1. Ca2InZn2 (P4/mbm, tetragonal): SG4 DOS within ~0.4 eV of EF 0.590 states/eV per atom
2. FeLa2O6Zn (R-3, rhombohedral), neutral missing oxygen atom (VO), calculated in a cell of 40 atoms: r²SCAN DOS within ~0.4 eV of EF 0.088 states/eV per atom, spin polarization around the Fermi energy 88.79 %, total magnetic moment per cell 18 μ_B, largest atomic spin magnetic moment 3.821 μ_B
3. Au5Ga2PdSr2 (P4mm, tetragonal): PBEsol DOS within ~0.4 eV of EF 0.368 states/eV per atom
4. C3Hf2NTa2 (Pmmm, orthorhombic), neutral missing hafnium atom (VHf) (next to 6 C), calculated in a cell of 32 atoms: r²SCAN DOS within ~0.4 eV of EF 0.197 states/eV per atom
5. NbS2Se2W (Cm, monoclinic), phosphorus-on-sulfur substitution (PS) (site 3 of 4), on 1 of 8 sublattice sites: r²SCAN DOS within ~0.4 eV of EF 0.406 states/eV per atom
6. Ir8Pt (I4/mmm, tetragonal), neutral missing iridium atom (VIr) (next to 11 Ir and 1 Pt), calculated in a cell of 27 atoms: HSEsol DOS within ~0.4 eV of EF 0.743 states/eV per atom
7. Ca2GaSrZn8 (R-3m, rhombohedral): PBEsol DOS within ~0.4 eV of EF 0.418 states/eV per atom, largest normal-mode wavenumber at the simulation cell's Brillouin-zone center 207.6 1/cm, ΔH_mix relative to SrCa2Zn9 (R-3m) and SrCa2Ga9 (R-3m) -13.43 meV per atom
8. C3N4Ti4V3 (R3m, rhombohedral): r2SCAN+SOC DOS within ~0.4 eV of EF 0.486 states/eV per atom
9. La9MgSn2 (P4/mmm, tetragonal), neutral magnesium-on-tin antisite (MgSn), calculated in a cell of 24 atoms: HSE06 DOS within ~0.4 eV of EF 1.043 states/eV per atom
10. Y5Zn2Bi (I4/mcm): r²SCAN DOS within ~0.4 eV of EF 0.795 states/eV per atom
11. C11b Cr2Al (I4/mmm), Ni substituting for Al, 20% Ni: LDA DOS within ~0.4 eV of EF 0.900 states/eV per atom
12. Al2Pd (Fm-3m, cubic): r2SCAN-L DOS within ~0.4 eV of EF 0.402 states/eV per atom
13. Au2Ba5Ga (I4/mcm, tetragonal), neutral missing barium atom (VBa) (8-fold site), calculated in a cell of 32 atoms: HSEsol DOS within ~0.4 eV of EF 0.802 states/eV per atom
14. O5Ti4 (I4/m, tetragonal), cadmium-on-titanium substitution (CdTi), doped with 6.25% cadmium: HSE06 (remark: doubtful: the cell isn't fully relaxed) DOS within ~0.4 eV of EF 0.175 states/eV per atom
15. Ca2Ge4NbPt3 (C222, orthorhombic), indium-on-germanium substitution (InGe) (site 3 of 3), on 1 of 12 sublattice sites: r²SCAN DOS within ~0.4 eV of EF 0.441 states/eV per atom
16. PtPdSi (Pm): OFR2 DOS within ~0.4 eV of EF 0.220 states/eV per atom